First-principles data

[HSE06] rhombohedral MgCu4S3Te2 (R3m): calculated band gap = 0.00 eV
[HSE06] tetragonal Na2InGaSe4 (I-4), pressure: 1 GPa: calculated band gap = 2.63 eV
[revPBE0] tetragonal BaO2, under uniaxial strain of -0.75% in the [001] direction: calculated band gap = 4.65 eV
[HSE12] trigonal Zr3S2Te4 (P3m1): calculated band gap = 0.00 eV
[r2SCAN+D3(BJ)] trigonal SnTi2Te6 (P-31m): calculated band gap = 0.00 eV
[PBEsol] orthorhombic Ag5Pt (Cmmm), lattice parameters set to Rh5Pt values: calculated band gap = 0.00 eV
[HSE06] calcium titanate-type MgAl2O4, under uniaxial strain of -0.5% in the [001] direction: calculated band gap = 7.17 eV
[optPBE-vdW] orthorhombic NiIr3Co4 (C222): calculated band gap = 0.00 eV
[evGW0@r2SCAN] monoclinic NaLiCdO2 (C2/m), +0.75% (001) biaxial strain: calculated band gap = 2.75 eV
[r2SCAN] monoclinic Cs3RbPd2Te4 (C2): calculated band gap = 0.97 eV
[HSE06+D3] triclinic Hf2Cl4I3Br (P1): calculated band gap = 3.47 eV
[r2SCAN] orthorhombic Hf2V2N3 (Imm2): calculated band gap = 0.00 eV
[r2SCAN] KNaBaSn (F-43m): calculated band gap = 1.01 eV
[HSE06] Co4HfZrGe4 (Cmmm): calculated band gap = 0.00 eV
[GW (G₀W₀@HSE06)] Al5As2Bi3 (R3m), on the lattice of Al5As2Sb3: calculated band gap = 0.89 eV
[HSE06] 4H-ZnS (P63mc), -0.8% uniaxial strain along [0001]: calculated band gap = 3.47 eV [measured: unstrained ZnS (4H, P63mc): band gap = 3.85 eV]
[rVV10] monoclinic HfW2O8 (C2/m): calculated band gap = 3.64 eV
[LDA] orthorhombic Ni5Ge (Cmmm): calculated band gap = 0.00 eV
[HISS] Mg2Sc6C (Fm-3m): calculated band gap = 0.00 eV
[LDA] orthorhombic VMo (Imma), lattice parameters set to NbMo values: calculated band gap = 0.00 eV
[PBE0@PBE] cubic CaZn3O4 (Pm-3m): calculated band gap = 3.11 eV
[PBEsol] LiZrRuBi (F-43m): calculated band gap = 0.54 eV
[PBEsol] tetragonal CaFe2Si2 (I4/mmm), under uniaxial strain of -2% in the [100] direction: calculated band gap = 0.00 eV
[PBEsol+D3(BJ)] tetragonal Li2O (P42/mnm), -2.4% (110) biaxial strain: calculated band gap = 3.34 eV [measured: unstrained Li2O (Fm-3m): band gap = 8.0 eV (single crystal)]
[rev-vdW-DF2] tetragonal Ir2CuZn (P4mm): calculated band gap = 0.00 eV
[HSE06] orthorhombic CaGa2Te4 (Cccm): calculated band gap = 1.02 eV
[DD-r2SCANH] tetragonal Sr4PBiO (I4mm): calculated band gap = 2.11 eV
[rev-vdW-DF2] monoclinic SnGeSi (C2/m), -1.6% (100) biaxial strain: calculated band gap = 0.00 eV
[HSE06] orthorhombic TiTa2NbC4 (Pmm2): calculated band gap = 0.00 eV
[TASK] trigonal Be4Zn4S7Se (P3m1): calculated band gap = 4.12 eV
[HSE06] Cr2Mn3Al (P4/mmm), +3% biaxial strain in the (001) plane: calculated band gap = 0.00 eV
[HSE12s] orthorhombic Ba4InGa5Si2 (Imm2): calculated band gap = 0.00 eV